Calculated properties

Calculations on the reaction SiH3Cl(g) → SiH3* + Cl* (dissociative adsorption) at the two atoms of one dimer (bare Ge and bare Ge) on Ge(001)-(2×1):H surface, apart from the reacting sites (2.56 nm² supercell) with HSE06-D3(BJ)//r2SCAN+rVV10 (remark: r2SCAN+rVV10 missed its lab check on barriers) yield an activation barrier (from the adsorbed state) of 0.38 eV, a transition-state energy (relative to the separated reactants) of -0.10 eV, a reverse barrier of 1.65 eV and an overall barrier (largest rise from any state to a later one) of 0.38 eV.
Calculations on an In atom (bonded to 5 O at 2.08 to 2.25 Å) in low-density amorphous structure of InGaZnO$_{4}$ at 4.75 grams per cubic centimetre (pristine structure from quench run 4) with HSE06 on r2SCAN geometries (remark: such values missed their lab check, which had only other elements; a learned potential made the glass) yield a quadrupole coupling C_Q of ¹¹⁵In of -190 MHz.
Calculations on Ta solute at the Σ13 (431)/[-111] symmetrical tilt grain boundary of bcc Mo (one solute per 1.01 nm² of boundary area) with RPBE (remark: the same calculation in r2SCAN missed its lab check) yield a segregation energy from a substitutional site in bulk Mo (negative if bound) (most stable site) of -0.20 eV.
With PBEsol on rescaled r2SCAN geometries, we obtain for F trapped at a vacancy in W [Im-3m] (F next to 5 W, including the vacancy's formation, F taken from HF with release of H2) (remark: not checked against measurements) a solution energy (without zero-point energy) of 5.00 eV and a solution energy (with zero-point energy from r2SCAN) of 4.92 eV.
With optB88-vdW//rev-vdW-DF2, we obtain for I2 on Si-terminated NbSi$_{2}$(10-12) (remark: the same calculation in rev-vdW-DF2 missed its lab check on binding energies; some starts fell apart, so it may be short-lived) a harmonic free energy of adsorption at 10 Pa (200 °C) of 0.38 eV, a harmonic free energy of adsorption at 10 Pa (300 °C) of 0.61 eV and a harmonic free energy of adsorption at 10 Pa (400 °C) of 0.83 eV.
With DD-r2SCAN, we obtain for the Pt–Sn complex ($\mathrm{Pt_{Si}}$–$\mathrm{Sn_{Si}}$) in diamond cubic Si (total magnetic moment 0 μB for q = 0 and 1 μB for q = -1) (remark: the spin is unsure; such values missed their lab check) a vertical emission energy if radiative (electron capture at charge 0) of 0.09 eV, a vertical photoionization energy (electron release from charge -1) of 0.32 eV, a vertical emission energy if radiative (hole capture at charge -1) of 0.83 eV and a vertical photoionization energy (hole release from charge 0) of 1.05 eV.
Calculations on the reaction Ru(chd)(CO)* → Ru(CO)* + chd* on Ru/Si-terminated CsCl-type RuSi(110) (chd: 1,3-cyclohexadiene) with harmonic transition-state theory on r2SCAN+rVV10//rev-vdW-DF2 (remark: the same calculation in rev-vdW-DF2 missed its lab check on barriers; the path may rise further; only an estimate, as no saddle converged) yield a log10 of the forward rate constant in s⁻¹ (200 °C) of -5.4, a log10 of the forward rate constant in s⁻¹ (300 °C) of -2.2, a log10 of the forward rate constant in s⁻¹ (400 °C) of 0.0 and a log10 of the backward rate constant in s⁻¹ (300 °C, per site at unit coverages) of 6.3.
With dielectric-dependent range-separated hybrid r2SCAN, we obtain for Fe on Mo's site in free-standing monolayer 2H-MoS2 (remark: a charge is only barely stable) a most stable charge with Fermi level in mid gap of 0.00 e, a highest stable charge of 1 e and a lowest stable charge of -2 e.
Calculations on TiBr2 [P-3m1] with optB88-vdW//rev-vdW-DF2 (remark: has imaginary modes; open d shells are described poorly without a U; only collinear orders in a small cell were searched) yield a net magnetic moment per formula unit of 0.21 μB and a largest atomic moment of 0.19 μB.
Calculations on the reaction SiH4* + I* → SiH3* + HI* on Si-terminated tetragonal MoSi2(112) with harmonic transition-state theory on optB88-vdW//rev-vdW-DF2 (remark: the same calculation in rev-vdW-DF2 missed its lab check on barriers) yield a log10 of the forward rate constant in s⁻¹ (200 °C, per site at unit coverages) of -0.5, a log10 of the forward rate constant in s⁻¹ (300 °C, per site at unit coverages) of 1.6, a log10 of the forward rate constant in s⁻¹ (400 °C, per site at unit coverages) of 3.0 and a log10 of the backward rate constant in s⁻¹ (300 °C, per site at unit coverages) of 8.3.
With one-shot HSE06 on r2SCAN+rVV10 orbitals and geometries, we obtain for a Pca2_1 HfO$_{2}$ (111) slab in vacuum (5 cation layers) ([001] polar axis, 1 N per 45 Å² cell replacing O on the positive side, each paired with one H⁺ added to the negative side) (remark: not checked against measurements) a surface energy (mean of both faces, relative to the crystal and free NH3 and H2O at 0 K) of 1.46 J/m², an energy relative to the bulk monoclinic (P21/c) phase and free NH3 and H2O at 0 K of 481.4 meV per cation, an energy of the crystal that it was cut from relative to the bulk monoclinic (P21/c) phase of 71.9 meV per cation and an energy change from the bare film (per pair of charges put on the faces, taking up NH3 and giving off H2O, negative if favorable) of 0.583 eV.
Calculations on the ligand transfer F* + SiHCl(CH3)2 → Cl* + SiHF(CH3)2, which hands Cl to a top Al atom (originally bonded to 3 O and 3 F) on fluorinated α-Al$_{2}$O$_{3}$(0001), θ(F) = 15.3 nm⁻² (1.37 nm² supercell) with ωB97M-V//r2SCAN+rVV10 (remark: not checked against measurements; a surface atom is also pulled from its site; the product has a lower form) yield a reaction energy (from the separated reactants to the separated products) of 2.36 eV and a desorption energy of the gaseous product of 0.93 eV.
With hybrid DFT (HSE06), we obtain for a N substitutional on O ($\mathrm{N_{O}}$) in α-quartz SiO$_{2}$ [#154] (lowest formation energy configuration for each q) (remark: not checked against measurements) a relaxation volume (charge +1, Fermi level at the valence band top) of 3.4 Å³ and a relaxation volume (charge +1, Fermi level at the conduction band bottom) of 20.2 Å³.
With B2GP-PLYP-D3(BJ)//ωB97X-D3(BJ), we obtain for the gas-phase dissociative electron attachment e⁻ + Zr(SiH3)(OMe)3 → Zr(SiH3)(OMe)2 + OCH3⁻ (remark: not checked against measurements) a thermochemical threshold energy at 0 K of 3.75 eV.
With DFT (r2SCAN), we obtain for polar orthorhombic (Pca21) ZrO2 with uncompensated vacancies on 3.12% of the O sites ((111) film at 0% biaxial strain, Zr32O62 cell) (remark: not checked against measurements) a lattice constant a of 5.279 Å, a lattice constant b of 5.073 Å and a lattice constant c of 5.080 Å.
With HSE06 (partly with r2SCAN force constants) + T-matrix and Boltzmann transport, we obtain for a Mo substitutional on Ga ($\mathrm{Mo_{Ga}}$) in 3C-GaP (q = -1, n$_{def}$ = 1 × 10²⁰ cm⁻³, no scattering by free carriers) (remark: the same calculation in r2SCAN missed its lab check on dopants that give free carriers; the defect's scattering is probably a little low; from a small supercell, whose images affect the defect strongly) a mean phonon-defect scattering rate from the force-constant change alone (0.5 THz) of 0.0023 ns⁻¹, a mean phonon-defect scattering rate from the force-constant change alone (1 THz) of 0.036 ns⁻¹, a mean phonon-defect scattering rate from the force-constant change alone (1.5 THz) of 0.21 ns⁻¹, a mean phonon-defect scattering rate from the force-constant change alone (2 THz) of 1.2 ns⁻¹ and a mean phonon-defect scattering rate from the force-constant change alone (3 THz) of 19 ns⁻¹.
Calculations on the gas-phase oxygen transfer Ru(C2H5)Cp(CO) + N2O → RuO(C2H5)Cp(CO) + N2 with PW6B95-D3(BJ)//ωB97X-D3(BJ) (remark: the same calculation in ωB97M-V missed its lab check on activation energies) yield an activation enthalpy at 298 K (from separated reactants, singlet path) of 124.4 kJ/mol.
With r2SCAN+rVV10, we obtain for interstitial Si ($\mathrm{Si_{i}}$) in cristobalite-like GeSe$_{2}$ [#122] (remark: this charge state isn't settled) a Bader charge of the Si atom (defect charge +4) of 1.92 e.
With PBEsol ΔSCF on r2SCAN geometries, we obtain for the mean line of the regular N atoms inside the electrode in a stack of orthorhombic Hf$_{0.5}$Zr$_{0.5}$O$_{2}$ sandwiched between two TiN(111) electrodes (remark: one small model of the interface) a core-level N 1s binding energy (from the Fermi level, calibrated to one measured line) of 397.32 eV.
With PBEsol (partly with r2SCAN force constants) + T-matrix and Boltzmann transport, we obtain for interstitial N ($\mathrm{N_{i}}$) in cubic BAs [#216] (+1 charge state, excluding phonon scattering by free carriers) (remark: the same calculation in r2SCAN missed its lab check on dopants that give free carriers; from a small supercell, whose images affect the defect strongly; rough, as an atom is too loosely held to be harmonic; rough, as its distortion may be an artifact of one k-point) a threshold defect concentration (lowering the lattice thermal conductivity at 300 K by 10%) of 6.1e+17 cm⁻³ and a threshold defect concentration (lowering the lattice thermal conductivity at 300 K by 50%) of 6.4e+18 cm⁻³.
Calculations on the gas-phase electron-impact dissociative ionization Bi(NH$_{2}$) + e⁻ → Bi⁺ + NH$_{2}$ + 2e⁻ with r2SCAN-D4//ωB97X-D3(BJ) (remark: not checked against measurements; an atom's spin-orbit lowering may be too small) yield a thermochemical threshold energy at 0 K of 9.44 eV.
Calculations on pentakis(dimethylamido)tantalum adsorbed on a full inhibitor layer of bis(dimethylamino)dimethylsilane (bound by SiMe2(NMe2)2 → SiC6H17N2* + ½ H2; 1.9 per nm²) on Ru (0001), bare (surface cell area 1.57 nm², p = 10 Pa) with transition-state theory on r2SCAN+rVV10 (remark: not checked against measurements; with estimated vibrations) yield a log10 of the equilibrium fractional coverage by the intact molecule, ignoring reactions (250 °C) of -9.7.
Calculations on the gas-phase reaction Hf(CH3O)3Cp + Si(NH2)4 → Hf(NHSi(NH2)3)(CH3O)3 + CpH (second reactant: a molecular model of an amino group; surface modeled: silicon nitride) with r2SCAN-D4//ωB97X-D3(BJ) (remark: not checked against measurements; the new group bends back onto the metal, which a surface may not allow) yield a reaction enthalpy at 298 K of 30.6 kJ/mol.
With rev-vdW-DF2, we obtain for the reaction CH4* → CH3* + H* on Ni/Si-terminated NiSi(111) a C-H distance in the transition state (breaking bond) of 1.42 Å, a magnitude of the transition state's imaginary frequency (rigid slab) of 1239 cm-1, a net Bader charge on the adsorbate in the transition state of -0.30 e and a zero-point correction to the forward barrier of -0.13 eV.
Calculations on a Sb substitutional on C ($\mathrm{Sb_{C}}$) in B$_{4}$C [#8] (substitutional site 2a, coordination number 6 with B ligands, mean bond length at the site 1.74 Å) with hybrid DFT (HSE06) (remark: the host's gap may be too narrow; this method missed its lab check) yield a transition level above valence band (+1/-1) of 2.89 eV and a transition level below conduction band (+1/-1) of 0.90 eV.
Calculations on the (112) surface plane of NiSi$_{2}$ (fluorite structure, unreconstructed, terrace ending in a whole Si-Ni-Si layer, vicinal to (111), lowest-energy edge termination in PBEsol at midway chemical potentials, whose least coordinated atom is Si with 5 neighbours, stoichiometric) with DFT (PBEsol) (remark: not checked against measurements) yield a work function of 4.86 eV.
With optB88-vdW//r2SCAN+rVV10, we obtain for the reaction Ru(tmm)(CO)3 → Ru(tmm)(CO)2* + CO (Ru(tmm)(CO)3 = tricarbonyl(trimethylenemethane)ruthenium) at a full inhibitor layer of butanethiol (bound by BuSH + OH* → C4H9S* + H2O; 3.0 per nm²), less one molecule per cell, on hydroxylated monoclinic ZrO2(-111), with 4.5 bridging OH per nm² (1.33 nm² cell) (remark: not checked against measurements; other bonds change too) a reaction energy (from the separated reactants to the adsorbed products) of 0.08 eV and a reaction energy (from the separated reactants to the separated products) of 0.50 eV.
Calculations on the reaction Ir(acac)3* → Ir(CH3C(O)CC(CH3)O)(acac)2* + H* on Ir(111) precovered with 1.2 acac per nm² (1.61 nm² cell, acac: acetylacetonate) with harmonic transition-state theory on r2SCAN+rVV10//rev-vdW-DF2 (remark: the same calculation in rev-vdW-DF2 missed its lab check on clean surfaces' barriers; may be too fast, as any rise to the separated fragments isn't counted) yield a log10 of the forward rate constant in s⁻¹ (200 °C) of 11.5, a log10 of the forward rate constant in s⁻¹ (300 °C) of 11.8 and a log10 of the forward rate constant in s⁻¹ (400 °C) of 12.1.
Calculations on the Cl_Si defect 3.1 Å beneath the Ni-terminated (100) surface of δ-Ni$_{2}$Si (crystal axes b, a, c in order of increasing length) with BEEF-vdW on rescaled rev-vdW-DF2 geometries (remark: the same calculation in rev-vdW-DF2 missed its lab check on pure metals; the clean slab may be magnetic) yield a substitution energy (Cl taken from gaseous HCl minus ½ H2, Si returned to solid Si) of 4.39 eV.
With HSE06-D3//r2SCAN+rVV10, we obtain for NH$_{2}$ adsorbate on dimerized Si$_{0.5}$Ge$_{0.5}$(100), 2×1 reconstruction, every dimer atom carrying exactly one Cl (coverage 0.82 per nm², reacted: its N on 1 Ge and 1 Si, inserted into a surface bond, and in the surface 1 Ge-Si bond opened) (remark: not checked against measurements; electrons probably enter the slab's conduction band, so it's sensitive to the cell and method; one random arrangement of the alloy; other products may be lower) a reactive adsorption energy from the gas (negative if exothermic) of -2.16 eV.
With DFT (r2SCAN), we obtain for a Ga atom (bonded to 4 O; 3.76 Å from the defect) at an O vacancy holding two H (charge 0; as two H on metals; the missing O was bonded to 3 In; nearest metals In at 2.1 Å, In at 2.1 Å, In at 2.1 Å, Ga at 3.2 Å and Zn at 3.7 Å) in amorphous In-Ga-Zn oxide (In:Ga:Zn = 1:2:1) (remark: such values missed their lab check; a learned potential made the glass; the sign means little, as η is near 1) a quadrupole coupling C_Q of ⁷¹Ga of 14.1 MHz and a field-gradient asymmetry η of 0.91.
With DFT (r2SCAN), we obtain for Pt at a substitutional site ($\mathrm{Pt_{Au}}$) in face-centered cubic Au (remark: the same calculation in PBEsol missed its lab check) an isotropic principal value of the elastic dipole (positive if it expands the crystal) of -2.5 eV.